First-principles data

Formula; Symmetry; System; Method; Remark; Result
TiMnSb; Pnma; (010) surface, 7.6 Å film; BLYP; doubtful; net magnetic moment 0.7 μB per atom
Al3 As5 In3 P1; No. 1; tin atom occupying a phosphorus lattice site (SnP), sublattice concentration 1/4; r2SCAN+rVV10; -; "theoretical widest gap near the Fermi level 1.083 eV; theoretical gap between filled and empty levels 0.000 eV"